| Compound | Case | Method | Remark | Result |
|---|---|---|---|---|
| a free-standing (010) film of 5 cation layers cut from polar orthorhombic (Pca21) ZrO2 | polar axis c, bare | r2SCAN+rVV10 | not checked against measurements; it may have no barrier to the lower form; only metastable | fraction of the bulk polar displacement present at the slab centre, along the bulk polar direction 96 %; in-plane polar displacement of cations relative to anions at the film centre (magnitude) 0.276 Å; magnitude of the out-of-plane cation–anion polar displacement at the film center 0.019 Å |
| a free-standing (111) film of 2 cation layers cut from polar orthorhombic (Pca21) HfO2 | polar axis c, with 4 H2O taken up on each face per 45 Å² cell | r2SCAN+rVV10 | not checked against measurements | fraction of the bulk polar displacement present at the slab centre, along the bulk polar direction 69 %; in-plane polar displacement of cations relative to anions at the film centre (magnitude) 0.211 Å; relative cation–anion displacement at the centre of the film (positive for cations shifted towards the positive surface) 0.048 Å |